With HSE06, we obtain for Fe on Ti's site in rutile TiO2 in P42/mnm (charge +1, spin 3/2, about C2v symmetry, nucleus: Ti with 6 O at 1.92 to 2.02 Å, 2.94 Å from the atom with the most spin, mean of 2 alike) (remark: hardly checked against measurements for such a metal; this charge is never the stable one; the ground state is unsure) an isotropic part of the ⁴⁷Ti hyperfine tensor of -2.62 MHz and a dipolar hyperfine constant T for ⁴⁷Ti (A∥ = a_iso + 2T) of -0.41 MHz.
With PBEsol on HSE06 geometries, we obtain for a pair made of Ti incorporated on the Ga sublattice and a Ga-site vacancy in beta-gallia in C2/m, No. 12 (charge 0, spin 1, on the Ga site with 4 O at a mean 1.84 Å and the Ga site with 4 O at a mean 1.84 Å, about C2h symmetry, nucleus: Ti with 6 O at 1.96 to 1.97 Å, part of the defect, 3.71 Å from the atom with the most spin) (remark: transition-metal guests' couplings missed their lab check) an isotropic part of the ⁴⁷Ti hyperfine tensor of 0.16 MHz and a dipolar hyperfine constant T for ⁴⁷Ti (A∥ = a_iso + 2T) of -0.09 MHz.
With PBEsol on HSE06 geometries, we obtain for a pair made of Ti incorporated on the Si sublattice and a N-site vacancy in beta-silicon nitride in P6_3/m, No. 176 (charge -2, spin 1/2, on the N site with 3 Si at a mean 1.74 Å, about Cs symmetry, nucleus: Ti with 3 N at 2.00 to 2.02 Å, part of the defect and with the most spin) (remark: transition-metal guests' couplings missed their lab check; much of the isotropic part may be the PAW potential's error; the orbital term is left out, and may be large) an isotropic part of the ⁴⁷Ti hyperfine tensor of 19.1 MHz.
With r2SCAN on HSE06 geometries, we obtain for a pair made of Ti incorporated on the Hf sublattice and interstitial H in monoclinic hafnium dioxide (charge 0, spin 1/2, about C1 symmetry, nucleus: Ti with 7 O at 2.08 to 2.20 Å and 1 H at 2.20 Å, part of the defect and with the most spin) (remark: transition-metal guests' couplings missed their lab check; much of the isotropic part may be the PAW potential's error; the orbital term is left out, and may be large; in a test radical the isotropic part was over 25% off the all-electron value) an isotropic part of the ⁴⁷Ti hyperfine tensor of 26.3 MHz.
With r2SCAN on HSE06 geometries, we obtain for Ti incorporated on the Hf sublattice in monoclinic HZO in Pc, No. 7 (polar orthorhombic phase, Hf and Zr in alternate (001) planes, charge +2, spin 1, about C1 symmetry, nucleus: Ti with 7 O at 1.90 to 2.21 Å, part of the defect, 2.21 Å from the atom with the most spin) (remark: transition-metal guests' couplings missed their lab check; a lower, rearranged state exists; much of the isotropic part may be the PAW potential's error; the orbital term is left out, and may be large; in a test radical the isotropic part was over 25% off the all-electron value) an isotropic part of the ⁴⁷Ti hyperfine tensor of 4.96 MHz.
Calculations on substitutional Ti in silicon (charge -1, spin 1/2, about D2d symmetry, nucleus: Ti with 4 Si at 2.50 Å, part of the defect and with the most spin) with HSE06 (remark: transition-metal guests' couplings missed their lab check; sensitive to the k-mesh; much of the isotropic part may be the PAW potential's error; the orbital term is left out, and may be large) yield an isotropic part of the ⁴⁷Ti hyperfine tensor of 16.9 MHz.
Calculations on Ti on Si's site next to a vacancy of C in 4H-SiC in P63mc (4H polytype, charge +1, spin 1/2, on the hexagonal site of C and the quasi-cubic site of Si, about Cs symmetry, nucleus: Ti with 3 C at 2.00 to 2.13 Å, part of the defect and with the most spin) with r2SCAN on HSE06 geometries (remark: transition-metal guests' couplings missed their lab check; much of the isotropic part may be the PAW potential's error; the orbital term is left out, and may be large; in a test radical the isotropic part was over 25% off the all-electron value) yield an isotropic part of the ⁴⁷Ti hyperfine tensor of -5.27 MHz.
Calculations on Cu on Ti's site in tetragonal SrTiO3 in I4/mcm (charge -1, spin 1, about C1 symmetry, nucleus: Ti with 6 O at 1.91 to 2.01 Å, 3.9 Å from the atom with the most spin, mean of 3 alike) with HSE06 (remark: hardly checked against measurements for such a metal; some of the distortion may be the host's own) yield an isotropic part of the ⁴⁷Ti hyperfine tensor of -4.33 MHz and a dipolar hyperfine constant T for ⁴⁷Ti (A∥ = a_iso + 2T) of -0.91 MHz.
With DD-PBE0 on HSE06 geometries, we obtain for interstitial Ti in gallium(III) nitride (charge +3, spin 1/2, about Cs symmetry, nucleus: Ti with 6 N at 1.83 to 2.68 Å and 5 Ga at 2.46 to 2.58 Å, part of the defect and with the most spin) (remark: transition-metal guests' couplings missed their lab check; much of the isotropic part may be the PAW potential's error; the orbital term is left out, and may be large) an isotropic part of the ⁴⁷Ti hyperfine tensor of 37.6 MHz.
With DD-PBE0 on HSE06 geometries, we obtain for Ti incorporated on the Sn sublattice in rutile stannic oxide (charge +1, spin 1/2, about C2v symmetry, nucleus: Ti with 6 O at 1.85 to 2.21 Å, part of the defect, 2.21 Å from the atom with the most spin) (remark: transition-metal guests' couplings missed their lab check) an isotropic part of the ⁴⁷Ti hyperfine tensor of 2.31 MHz and a dipolar hyperfine constant T for ⁴⁷Ti (A∥ = a_iso + 2T) of -0.11 MHz.